DFT results

According to r²SCAN, Be-doped polar orthorhombic HfO2 (Pca2₁) with Be on 6.25% of cation sites and charge-compensating vacancies on 3.12% of O sites (stress-free, one quasi-random Hf30Be2O62 cell, lowest unconstrained path found for polarization reversal in 32 formula units) (remark: not checked against measurements) has a ferroelectric switching barrier of 41.4 meV per formula unit.
At the HSE06 on r2SCAN+rVV10 geometries level, polar orthorhombic ZrO2 (space group Pca2₁) ((111) film at +2% biaxial strain, uniform polarization reversal with the polar and spacer layers swapping roles) (remark: not checked against measurements; may be too low, as this method's own top may lie elsewhere; another path to the same state is lower) shows a ferroelectric switching barrier of 41.7 meV per formula unit.